MgFeO2 (P4/mmm) was studied in rev-vdW-DF2, where its DOS within ~0.4 eV of E<sub>F</sub> equals 0.617 states/eV per atom, its spin polarization near E<sub>F</sub> equals -74.37 % and its maximum local spin moment equals 3.549 Bohr magnetons.
Within PET-OMAD-S (machine-learned potential), Cu<sub>4</sub>AuRh (Pmmm) (+3% biaxial strain in the (001) plane, other dimensions held) is found to have a strain-induced change in total energy of 24.06 meV/atom and a mean in-plane stress σ<sub>∥</sub> (positive = tensile) of 9.218 GPa.
Ni3AgIn4 (P4/mmm) (P4/mmm order with 50% unlike pairs) was studied in DFT (PBEsol), where its volume equals 16.0 Å3/atom.
Within MACE-MPA-0 (machine-learned potential), Pb2MgSTeSe (Cm, no. 8) is found to have a shear modulus (VRH average) of 17.92 GPa, a polycrystalline Young's modulus (Hill) of 46.01 GPa, a Poisson's ratio (Voigt–Reuss–Hill average) of 0.284, a longitudinal sound velocity v<sub>l</sub> (polycrystalline) of 2.996 km/s, a transverse wave speed c<sub>T</sub> in a polycrystalline solid of 1.646 km/s and a Debye temperature from elastic constants of 179.2 K.
TiC (titanium carbide) (P6<sub>3</sub>/mmc) (at 6 GPa) was studied in HSE06 hybrid DFT, where its DOS within ~0.2 eV of E<sub>F</sub> equals 0.166 states/eV per atom and its average band velocity magnitude at E<sub>F</sub> equals 6.152 10⁵ m/s.
Within r²SCAN+D3(BJ)-ATM, Zr<sub>5</sub>C<sub>4</sub>O (R-3m) is found to have a volume of 12.9 Å3/atom.
MoCoCaSrO<sub>6</sub> (P4/n) was studied in r2SCAN meta-GGA, where its formation energy per atom equals -2.53 eV/atom.
Within r2SCAN meta-GGA, MgZn3SeTe3 (Amm2) is found to have a formation energy per atom of -0.70 eV/atom.
Ca<sub>5</sub>B<sub>3</sub>O<sub>9</sub>F (Cm) (+4.5% shear strain between [100] and [010]) was studied in DFT (PBEsol), where its onset energy of strong light absorption (abs. coeff. 10/μm) equals 6.159 eV, its R(589 nm) equals 8.003 %, its refractive index at 589 nm equals 1.789, its absorption index k at 589 nm equals 0.000, its refractive index at 193 nm equals 2.401 and its absorption index k at 193 nm equals 0.286.
Ag<sub>6</sub>SeO<sub>6</sub> (R-3) (+1% biaxial strain in the (11-20) plane) was studied in r2SCAN meta-GGA, where its strain-induced change in total energy equals 0.476 meV/atom and its mean in-plane stress σ<sub>∥</sub> (positive = tensile) equals 0.679 GPa.
Within optB86b-vdW, Al2Te2S3 (C2/m) (on the lattice of Ga2Te2S3) (remark: doubtful) is found to have a CBM effective mass of 0.59 m_0.
Within r2SCAN meta-GGA, NaTaF<sub>6</sub> (sodium hexafluorotantalate) (Fm-3m) (+2% biaxial strain in the (111) plane) is found to have a volume of 18.2 Å3/atom.
Within SOGGA, YIn<sub>2</sub>ScN<sub>4</sub> (Pmm2) is found to have a CBM effective mass of 0.24 m_0.
InScK<sub>2</sub>O<sub>4</sub> (P-6m2) (+2% biaxial strain in the (0001) plane) was studied in HSE06+BSE, where its refractive index at λ = 589 nm from the Bethe–Salpeter equation equals 1.994.
Cu<sub>4</sub>AgIr<sub>3</sub> (Cm) was studied in r2SCAN meta-GGA, where its volume equals 13.5 Å3/atom.
In<sub>5</sub>CN<sub>4</sub> (I4/m) was studied in PET-OMAD-S (machine-learned potential), where its shear modulus (VRH average) equals 88.26 GPa, its polycrystalline Young's modulus (Hill) equals 224.3 GPa, its single-crystal elastic constant C11 equals 269.9 GPa, its single-crystal elastic constant C12 equals 103.7 GPa, its single-crystal elastic constant C13 equals 115.4 GPa and its single-crystal elastic constant C33 equals 260.1 GPa.